| compound | case | method | remark | percent change in the distance between cation planes 2 and 3 with respect to the bulk (counting from the positively polarized surface) [%] | percent change in the distance between cation planes 3 and 4 with respect to the bulk (counting from the positively polarized surface) [%] | percent change in the distance between cation planes 4 and 5 with respect to the bulk (counting from the positively polarized surface) [%] |
|---|---|---|---|---|---|---|
| a free-standing (001) film of 6 cation layers cut from polar orthorhombic (Pca21) HfO2 | polar axis c, with 1 × (O replaced by NH) on each face per 26 Å² cell, faces named by its polarization as cut | r²SCAN+rVV10 | not checked against measurements; the film left that phase as it relaxed, and what it became depends on the search | 4.1 | 3.8 | 4.1 |